Simulation summary

At the DFT (r2SCAN) level, CuCo4Ti (F-43m) (remark: doubtful) shows a density of states within about 0.4 eV of the Fermi level of 0.904 states/eV per atom, a spin polarisation near the Fermi level of -52.63 % and a largest spin moment on one atom of 1.759 μB.

According to hybrid DFT (HSE06), a neutral missing N atom in Cr3N2 (R-3c) (40-atom cell) (remark: doubtful: the average over energy may be far from the value at the Fermi level itself, and can even change the other way) has a density of states within about 0.4 eV of the Fermi level of 0.626 states/eV per atom.

At the r2SCAN-L level, a substitutional Nb impurity at the Sc site in Co3Hf2Sc2 (R-3m) (1 in 8) shows a density of states within about 0.4 eV of the Fermi level of 0.690 states/eV per atom.

At the HISS level, Ni2NbZrGe4 (P4mm) shows a density of states within about 0.4 eV of the Fermi level of 0.230 states/eV per atom, a spin polarisation near the Fermi level of -3.44 % and a largest spin moment on one atom of 0.642 μB.